Ti-Ni-Cu-Al compound TiNiCuAl (space group F-43m), +1% biaxial strain in the (001) plane by vdW-DF-C09 → DOS within ~0.2 eV of E_F 0.512 states/eV per atom, mean Fermi speed 3.108 10⁵ m/s, energy difference ΔE with respect to the unstrained lattice 1.410 meV per atom, direction-averaged in-plane stress σ_ip (positive for tension) 1.669 GPa
Y-Sc-Ir-Ni compound YScIrNi (space group F-43m) by SevenNet-l3i5 (machine-learned potential) → volume per atom 18.2 Å3/atom
niobium selenide (NbSe2) (space group P6_3/mmc) by SCAN+rVV10 → formation energy -0.92 eV atom⁻¹
Sc2SeI4 (space group I4/mmm) by optB88-vdW → lowest optical-branch frequency at the BZ center (negative for an imaginary mode) -93.46 cm^-1
SrZn4Si3 (space group P4/mmm) by optB88-vdW → DOS within ~0.2 eV of E_F 0.233 states/eV per atom
rhombohedral perovskite KNbO3, +4.5% shear strain between [11-20] and [1-100] by hybrid DFT (HSE06) → calculated smallest valence-to-conduction band gap at the same k-point 4.572 eV, energy difference ΔE with respect to the unstrained lattice 6.158 meV per atom, τ 3.279 GPa
Mg-Cd-Sc-Hg compound Mg2CdSc6Hg3 (space group Cmmm) by r2SCAN+SOC → DOS within ~0.4 eV of E_F 0.870 states/eV per atom
cesium zinc copper selenide (CsZnCuSe2) (space group Cmme) by DFT (r2SCAN) → formation energy -0.86 eV atom⁻¹
francium thallium niobium selenide (FrTl2NbSe4) (space group I-42m) by r2SCAN+D3(BJ)-ATM → orientationally averaged electronic relative permittivity ε_r,∞ 5.800, static refractive index n(0) averaged over directions 2.408, birefringence (n_e − n_o) -0.383
Ga2Ge2O7 (space group Fd-3m) by DFT-PBEsol → volume per atom 9.6 Å3/atom
Cu3VSe3Te (space group R3m) by DFT (r2SCAN) → average electron effective mass 1.61 mₑ
PbSnSeTe (space group P2/m) by DFT (LDA) → formation energy -0.37 eV atom⁻¹
Ti-Mn-V-Pt compound Ti2MnVPt4 (space group Cmmm) by SevenNet-l3i5 (machine-learned potential) → incompressibility 181 GPa
BaCuBSe3 (space group C2/m), at 6 GPa by SG4 → volume per atom 20.3 Å3/atom
Al4BSb5 (space group R3m) by PET-MAD-S 1.6 (machine-learned potential) → volume per atom 27.2 Å3/atom
ordered ZnSe0.5Te0.5 (space group R3m) by PBEsol on HSE06 bands + spin-orbit coupling (remark: doubtful) → μ_h,ab (300 K) 235.4 cm2/V·s, out-of-plane (c-axis) hole mobility at 300 K 46.25 cm2/V·s, mean mobility of holes parallel to the strained plane at 300 K 235.4 cm2/V·s, hole mobility μ_⊥ at 300 K (perpendicular to the strain plane) 46.25 cm2/V·s
Li2CaSi (space group F-43m) by PET-OMat-S (machine-learned potential) → formation energy -0.25 eV atom⁻¹
Ba-Cd-Bi compound Ba2CdBi2 (space group Cmc2_1) by PBE0 → volume per atom 40.1 Å3/atom
HgCd3SeTe3 (space group P3m1) by DFT-PBEsol (remark: without LO-TO splitting) → top zone-centre optical mode 180 cm^-1
YCuSnS3 (space group Ama2) by DFT (r2SCAN) → volume per atom 22.1 Å3/atom
Nb-V-Rh compound Nb2VRh (space group P4/mmm) by DFT (LDA) → calculated E_g 0.00 eV
CdCN2 (space group R-3m) by hybrid DFT (HSE06) → calculated E_g 3.63 eV
rock-salt SrO (space group Fm-3m), -0.5% uniaxial strain along [110] by DFT-PBEsol → calculated E_g 3.19 eV; vs experimental value: unstrained SrO (Fm-3m): band gap 5.7 eV
La4SnGe3 (space group Cm) by LAK → calculated E_g 0.00 eV